Simulation summary

| Formula | System | Functional | Remark | Initial-state contribution to the Zn 1s binding energy shift from the average over Zn atoms in the defect-free film [eV] | Initial-state Zn 1s core-level binding energy shift relative to the same atom in the defect-free structure [eV] |
|---|---|---|---|---|---|
| amorphous multicomponent oxide with In, Ga and Zn cations in a mole ratio of 1:3:2 | Zn atom (bonded to 4 O; 3.16 Å from the defect) at an O vacancy (charge 0; the missing O was bonded to 1 In and 2 Ga; nearest metals Ga at 1.6 Å, Ga at 1.8 Å, In at 2.5 Å, Ga at 3.0 Å and Zn at 3.2 Å) | r2SCAN | not checked against measurements; a learned potential made the glass; with the core hole its sign may differ | 0.03 | 0.13 |
| amorphous multicomponent oxide with In, Ga and Zn cations in a mole ratio of 2:1:2 | Zn atom (bonded to 5 O; to 4 O without the defect; 2.52 Å from the defect) at interstitial H (charge +1; as a hydroxyl; nearest metals Zn at 2.4 Å, Zn at 2.5 Å, Zn at 2.5 Å, In at 2.6 Å and In at 3.0 Å) | r2SCAN | not checked against measurements; a learned potential made the glass; includes a lasting rearrangement of the glass; without the cell's charged background, about 0.2 eV higher per unit of positive charge; with the core hole its sign may differ | -0.03 | -0.29 |
| amorphous In-Zn oxide (In:Zn = 1:3) | Zn atom (bonded to 5 O; 3.48 Å from the defect) at an O vacancy with one H 2.5 Å away (charge -1; as H on metal; the missing O was bonded to 1 In and 3 Zn; the metals nearest to the vacant site are Zn at 1.5 Å, Zn at 1.7 Å, In at 2.1 Å, Zn at 2.1 Å and Zn at 3.1 Å) | r2SCAN | not checked against measurements; a learned potential made the glass; it may ionize in a larger cell; metals trap two of the electrons, and in HSE06 such forms are almost never as stable as charge +1; without the cell's charged background, about 0.2 eV higher per unit of positive charge; with the core hole its sign may differ | -0.38 | -0.24 |
| indium zinc oxide (amorphous, 1 In per 5 Zn) | Zn atom (bonded to 4 O; 3.65 Å from the defect) at an O vacancy holding one H (charge -1; as H on metal; the missing O was bonded to 4 Zn; nearest metals Zn at 1.9 Å, Zn at 1.9 Å, Zn at 2.0 Å, Zn at 2.5 Å and In at 3.0 Å) | r2SCAN | not checked against measurements; a learned potential made the glass; it may ionize in a larger cell; metals trap two of the electrons, and in HSE06 such forms are almost never as stable as charge +1; without the cell's charged background, about 0.2 eV higher per unit of positive charge; with the core hole its sign may differ | -0.01 | 0.15 |
| amorphous In-Ga-Zn oxide (In:Ga:Zn = 5:1:6) | Zn atom (bonded to 4 O; 3.77 Å from the defect) at an O vacancy holding one H (charge -1; as H on metal; the missing O was bonded to 2 In and 1 Ga; nearest metals Ga at 1.6 Å, In at 1.7 Å, In at 2.4 Å, Zn at 3.3 Å and Zn at 3.7 Å) | r2SCAN | not checked against measurements; a learned potential made the glass; it may ionize in a larger cell; metals trap two of the electrons, and in HSE06 such forms are almost never as stable as charge +1; without the cell's charged background, about 0.2 eV higher per unit of positive charge; with the core hole its sign may differ | 0.27 | -0.05 |
| indium zinc oxide (amorphous, 2 In per 1 Zn) | Zn atom (bonded to 4 O; 2.47 Å from the defect) (the lower in shift of 2 such) at interstitial H (charge -1; as a hydroxyl; nearest metals Zn at 2.4 Å, Zn at 2.5 Å, Zn at 2.5 Å, Zn at 2.6 Å and In at 3.0 Å) | r2SCAN | not checked against measurements; a learned potential made the glass; it may ionize in a larger cell; metals trap two of the electrons, and in HSE06 such forms are almost never as stable as charge +1; without the cell's charged background, about 0.2 eV higher per unit of positive charge; with the core hole its sign may differ | -0.42 | 0.08 |
| amorphous multicomponent oxide with In, Ga and Zn cations in a mole ratio of 2:1:3 | Zn atom (bonded to 4 O; 3.91 Å from the defect) at interstitial H (charge -1; as H on metal; nearest metals Zn at 1.6 Å, In at 1.9 Å, Zn at 2.4 Å, Zn at 2.5 Å and Ga at 2.9 Å) | r2SCAN | not checked against measurements; a learned potential made the glass; usually not the lowest form at this charge; without the cell's charged background, about 0.2 eV higher per unit of positive charge; with the core hole its sign may differ | 0.37 | 0.11 |
| gallium zinc oxide (amorphous, 1 Ga per 2 Zn) | Zn atom (neighbours O at 1.91, 1.98 and 2.08 Å; H at 1.63 Å; nearest metal Zn at 2.73 Å; 1.63 Å from the defect) at interstitial H (charge -1; as H on metal; nearest metals Zn at 1.6 Å, Zn at 1.7 Å, Zn at 2.0 Å, Zn at 2.7 Å and Zn at 3.4 Å) | r2SCAN | not checked against measurements; a learned potential made the glass; usually not the lowest form at this charge; without the cell's charged background, about 0.2 eV higher per unit of positive charge; with the core hole its sign may differ | 0.38 | 0.50 |
| amorphous Ga-Zn oxide (Ga:Zn = 1:5) | Zn atom (neighbours O at 1.93, 1.95 and 1.98 Å; H at 1.67 Å; nearest metal Zn at 2.55 Å; 1.67 Å from the defect) at an O vacancy holding one H (charge +1; as H on metal; the missing O was bonded to 5 Zn; nearest metals Zn at 2.1 Å, Zn at 2.1 Å, Zn at 2.4 Å, Zn at 2.4 Å and Zn at 2.8 Å) | r2SCAN | not checked against measurements; a learned potential made the glass; without the cell's charged background, about 0.2 eV higher per unit of positive charge; with the core hole its sign may differ | 0.91 | 0.51 |
| indium zinc oxide (amorphous, 1 In per 2 Zn) | Zn atom (bonded to 4 O; 3.74 Å from the defect) at an O vacancy (charge +2; the missing O was bonded to 2 In and 2 Zn; nearest metals Zn at 2.2 Å, In at 2.5 Å, In at 2.6 Å, Zn at 2.7 Å and Zn at 3.1 Å) | r2SCAN | not checked against measurements; a learned potential made the glass; without the cell's charged background, about 0.2 eV higher per unit of positive charge; with the core hole its sign may differ | 0.11 | -0.02 |
| low-density amorphous InGaZnO4 (4.75 g/cm³) | Zn atom (bonded to 4 O; 3.44 Å from the defect) at an O vacancy with one H 4.3 Å away (charge +1; as H on metal; the missing O was bonded to 2 In and 1 Ga; the metals nearest to the vacant site are Ga at 1.9 Å, In at 2.4 Å, In at 2.9 Å, Zn at 3.3 Å and Zn at 4.0 Å) | r2SCAN | not checked against measurements; a learned potential made the glass; without the cell's charged background, about 0.2 eV higher per unit of positive charge; with the core hole its sign may differ | -0.15 | 0.58 |
| amorphous multicomponent oxide with In, Ga and Zn cations in a mole ratio of 1:2:1 | Zn atom (with a share of the trapped electrons; neighbours O at 1.94, 1.97 and 2.00 Å; nearest metal Ga at 2.51 Å; 1.54 Å from the defect) at an O vacancy (charge 0; the missing O was bonded to 2 In and 1 Ga; nearest metals Zn at 1.5 Å, Ga at 1.8 Å, In at 2.2 Å, In at 2.4 Å and In at 3.7 Å) | r2SCAN | not checked against measurements; a learned potential made the glass; with the core hole its sign may differ | 1.05 | 1.11 |
| gallium zinc oxide (amorphous, 2 Ga per 1 Zn) | Zn atom (bonded to 4 O; 3.67 Å from the defect) at an O vacancy holding one H (charge -1; as H on metal; the missing O was bonded to 3 Ga; nearest metals Ga at 1.2 Å, Ga at 1.8 Å, Ga at 2.8 Å, Ga at 2.9 Å and Zn at 3.5 Å) | r2SCAN | not checked against measurements; a learned potential made the glass; metals trap two of the electrons; without the cell's charged background, about 0.2 eV higher per unit of positive charge; with the core hole its sign may differ | 0.61 | 0.02 |
| amorphous multicomponent oxide with In, Ga and Zn cations in a mole ratio of 1:1:4 | Zn atom (bonded to 5 O; 3.47 Å from the defect) at interstitial H (charge -1; as a hydroxyl; nearest metals Zn at 2.5 Å, In at 2.6 Å, Zn at 2.9 Å, In at 2.9 Å and Zn at 3.4 Å) | r2SCAN | not checked against measurements; a learned potential made the glass; metals trap two of the electrons, and in HSE06 such forms are almost never as stable as charge +1; includes a lasting rearrangement of the glass; without the cell's charged background, about 0.2 eV higher per unit of positive charge; with the core hole its sign may differ | -0.05 | 0.00 |
| amorphous In-Ga-Zn oxide (In:Ga:Zn = 1:1:2) | Zn atom (bonded to 4 O; 3.79 Å from the defect) at an O vacancy (charge +2; the missing O was bonded to 1 In and 2 Ga; nearest metals Ga at 1.8 Å, In at 2.4 Å, Ga at 2.7 Å, Ga at 3.2 Å and In at 3.6 Å) | r2SCAN | not checked against measurements; a learned potential made the glass; without the cell's charged background, about 0.2 eV higher per unit of positive charge; with the core hole its sign may differ | 0.56 | 0.57 |
| amorphous Ga-Zn oxide (Ga:Zn = 1:1) | Zn atom (bonded to 5 O; 3.78 Å from the defect) at an O vacancy holding two H (charge +2; as one H on metal and a hydroxyl; the missing O was bonded to 2 Ga and 1 Zn; nearest metals Ga at 1.8 Å, Zn at 2.2 Å, Ga at 2.9 Å, Zn at 3.1 Å and Ga at 3.2 Å) | r2SCAN | not checked against measurements; a learned potential made the glass; without the cell's charged background, about 0.2 eV higher per unit of positive charge; with the core hole its sign may differ | -0.28 | -0.05 |
| amorphous In-Zn oxide (In:Zn = 1:1) | Zn atom (bonded to 4 O; 3.88 Å from the defect) at an O vacancy holding two H (charge 0; as two H on metals; the missing O was bonded to 3 In and 1 Zn; nearest metals Zn at 1.9 Å, In at 2.1 Å, In at 2.2 Å, In at 2.8 Å and In at 3.0 Å) | r2SCAN | not checked against measurements; a learned potential made the glass; with the core hole its sign may differ | 0.00 | -0.07 |